{"compound": "VAuZn", "space_group": "Cmcm", "method": "r²SCAN", "density of states at the Fermi level with spin-orbit coupling [per eV per atom]": 0.56}